DFT results

Compound; Space group; Theory; Elastic tensor component C44 [GPa]; Voigt-Reuss-Hill Poisson ratio ν_VRH; Longitudinal acoustic velocity (polycrystalline average) [km s⁻¹]; Transverse sound velocity vt of the polycrystalline aggregate [km s⁻¹]; θD from the mean sound velocity [K]
AgIn2PS2; I-4m2, #119; DFT (PBEsol); 25.69; 0.357; 4.296; 2.026; 234.0